Computed values

SnTaS2 (space group R-3m) by PBEsol => magnetic moment per atom 0.00 μ_B/atom
Zn2Al (space group I4/mmm), (103) face, slab: large by BEEF-vdW, on RPBE's structures (remark: relaxed again to a volume 8% larger than its try's) => Cl adsorption energy (BEEF-vdW) -1.31 eV, BEEF-vdW-computed energy of adsorption for OH -1.03 eV, BEEF-vdW adsorption energy difference E_ads(Cl) − E_ads(OH) -0.28 eV